Calculated properties

Calculations on the rubidium nickel oxide Rb3NiO3 (space group No. 63) with r2SCAN+U (remark: Some of its fitted couplings may be false, so none of these values can be relied on) yield a Curie Weiss temperature of 0.063 K.